At the LDA level, Hf3AlC2 (P-3m1) shows a formation enthalpy of -0.84 eV atom⁻¹. At the DD-RSH-CAM with spin-orbit coupling level, MgPdTeO6 (P321) shows a theoretical band gap of 3.78 eV.